{"formula": "CeFeRuP2", "sg": "I-4m2", "xc": "DFT-PBE", "remark": "doubtful", "near-Fermi-level density of states (DOS, window half-width ≈ 0.2 eV) [states/eV per atom]": 0.998}
{"formula": "ordered Ca0.5Sr0.5NbO3", "sg": "Pmm2", "xc": "MACE-MPA-0 (machine-learned potential)", "bulk modulus B_0 [GPa]": 159}
{"formula": "B2 nickel monoaluminide", "case": "ε = +2% along [111], all other strain components zero", "xc": "PET-OMAD-S (machine-learned potential)", "remark": "without LO-TO splitting", "maximum zone-center phonon frequency (no LO-TO splitting) [cm⁻¹]": 294}
{"formula": "Ga2AlBAs4", "sg": "Pm", "case": "-0.75% axial strain in the [100] direction", "xc": "GFN1-xTB (tight binding)", "atomic volume [Å³/atom]": 20.3}
{"formula": "ordered In0.6Al0.4P", "sg": "Imm2", "xc": "MACE-MPA-0 (machine-learned potential)", "lowest zone-center optical phonon frequency (negative if imaginary) [cm⁻¹]": 62.73}
{"formula": "In4Al2As3Sb3", "sg": "P3m1", "case": "+1.6% axial strain in the [11-20] direction", "xc": "DFT-PBEsol", "mean lateral strain ε_lat [%]": -0.479}
{"formula": "Al2AsSb", "sg": "P3m1", "case": "+2% uniaxial strain along [1-100]", "xc": "PBE+D3(BJ)", "calculated E_g (direct) [eV]": 0.381}
{"formula": "indium monoselenide (InSe)", "sg": "Pnnm", "observed": "InSe (hexagonal): Debye temperature 190 K", "xc": "MACE-MPA-0 (machine-learned potential)", "Hill shear modulus [GPa]": 11.47, "aggregate Young's modulus Y (VRH) [GPa]": 29.18, "ν_H": 0.272, "longitudinal wave speed c_L in a polycrystal [km/s]": 2.556, "polycrystalline shear wave velocity [km/s]": 1.432, "Debye temperature (elastic) [K]": 154.9}
{"formula": "ordered Sc0.25In0.25Al0.5N", "sg": "Pm", "case": "(100) in-plane biaxial strain of +1%", "xc": "DFT-PBEsol", "strain energy per atom [meV atom⁻¹]": 2.134, "⟨σ_∥⟩ (tension positive) [GPa]": 2.818}
{"formula": "Bi2ScAlO6", "sg": "P4/mmm", "xc": "DFT-PBE", "calculated E_g (direct) [eV]": 1.102}
{"formula": "L12 PdPt3", "xc": "DFT-PBEsol", "lowest zone-center optical phonon frequency (negative if imaginary) [cm⁻¹]": 128.1}
{"formula": "sillimanite (Al2SiO5)", "xc": "DFT-PBEsol", "effective mass of electrons [mₑ]": 0.42}
{"formula": "BiSb3Se6", "sg": "Cm", "xc": "PBE+D3(BJ)", "mass per unit volume [g/cm^3]": 6.504, "mean NN distance [angstrom]": 2.830, "a-axis lattice constant [angstrom]": 18.93, "unit cell dimension b [angstrom]": 4.052, "unit cell dimension c [angstrom]": 7.030, "interaxial angle β in the conventional cell [°]": 97.08}
{"formula": "Cu2SnO3", "sg": "Cc", "xc": "DFT-PBE", "formation energy [eV/atom]": -0.77}
{"formula": "Cd2AsI", "case": "2D sheet", "xc": "PET-OMat-S (machine-learned potential)", "lowest zone-center optical phonon frequency (negative if imaginary) [cm⁻¹]": 32.40}
{"formula": "ordered PbZr0.5Ti0.5O3", "sg": "P4/mmm", "xc": "SevenNet-0+D3(BJ) (machine-learned potential)", "remark": "without LO-TO splitting", "maximum zone-center phonon frequency (no LO-TO splitting) [cm⁻¹]": 736}